Simulation summary

A surface Ta atom (bonded to 5 O, and to N of the adsorbate; 3.7 Å below the adsorbate-free surface's top heavy atom) beside intact adsorbed SiMe3(NMe2) on OH-terminated amorphous Ta2O5 (4.7 OH nm⁻²) (coverage 0.79 × 10¹⁴ cm⁻²) was studied in r2SCAN+rVV10 (remark: one small patch, and a learned potential made the glass; the surface is metastable, as it has a lower form; at best metastable, as a reacted form is lower), where its d_min(Ta–O) equals 1.88 Å, its longest Ta–O bond length equals 1.99 Å and its Ta–N(ads) bond length equals 2.60 Å.